Formula & Space group & Method & E$_g$^dir − E$_g$ (DD-r2SCANH) [eV] \\
\hline
gold iodide AuI & P4$_2$/ncm & DD-r²SCANH with spin-orbit coupling & 0.48 \\
aluminum selenide Al$_2$Se$_3$ & Cc & DD-r²SCANH with spin-orbit coupling & 0.02 \\
CaGa$_2$B$_2$O$_7$ & Cmcm & DD-r²SCANH with spin-orbit coupling & 0.00 \\
cadmium rhodium oxide CdRh$_2$O$_4$ & Pnma & DD-r²SCANH with spin-orbit coupling & 0.11 \\
Cs$_2$KZrOF$_5$ & I4mm & DD-r²SCANH with spin-orbit coupling & 0.00 \\
RbLiS2O7 & P-1 & DD-r²SCANH with spin-orbit coupling & 0.00 \\
indium aluminum nitride InAl$_2$N$_3$ & Cmc2$_1$ & DD-r²SCANH with spin-orbit coupling & 0.04 \\
MgHgCd2S4 & I-42m & DD-r²SCANH with spin-orbit coupling & 0.00 \\
Ba5CrN5 & C2/m & DD-r²SCANH with spin-orbit coupling & 0.16 \\
Sb$_4$SiSe$_8$ & F-43m & DD-r²SCANH with spin-orbit coupling & 0.56 \\
magnesium hafnium oxide MgHfO$_3$ & R3c & DD-r²SCANH with spin-orbit coupling & 0.00 \\
spinel MgGa2O4 & Fd-3m & DD-r²SCANH with spin-orbit coupling & 0.00 \\
calcium germanide Ca$_3$Ge$_4$ & P6$_3$/m & DD-r²SCANH with spin-orbit coupling & 0.06 \\
AgInSeS & I2$_1$2$_1$2$_1$ & DD-r²SCANH with spin-orbit coupling & 0.00 \\
AgCuS & Cmcm & DD-r²SCANH with spin-orbit coupling & 0.00 \\
sodium lithium selenide NaLiSe & Pnma & DD-r²SCANH with spin-orbit coupling & 0.00 \\